First-principles data

| compound | system | method | remark | Fermi level, counted upwards from the conduction band minimum, at which the ion takes two electrons and parts into a neutral O vacancy and a distant ion (charge +1) [eV] |
|---|---|---|---|---|
| chlorine substituting for oxygen in amorphous gallium zinc oxide with Ga:Zn = 1:1 | at an O site originally bonded to Ga at 1.92 Å, Ga at 1.96 Å, Zn at 2.00 Å, Zn at 2.21 Å | HSE06 (relaxed in HSE06) | a learned potential made the glass; not checked against measurements; one site in one model | 0.69 |
| substitutional fluorine impurity (F_O) in low-density (4.75 g cm⁻³) amorphous InGaZnO₄ | at an O site originally bonded to Zn at 1.95 Å, Zn at 2.00 Å, Zn at 2.05 Å, In at 2.06 Å | HISS | a learned potential made the glass; not checked against measurements; one site in one model | 0.35 |